Calculated properties

Crystal, Space group, Case, Functional, Remark, Pair binding energy for (N(O)-Y(Hf)) (q = +2) from N(O) (q = +3) + Y(Hf) (q = -1) (positive = bound) [eV]
monoclinic HfO₂, #14, yttrium–nitrogen complex (Y(Hf)–N(O)), PBE0, the host may rearrange around N_O–Y_Hf(+2); the host may rearrange around N_O(+3), 1.02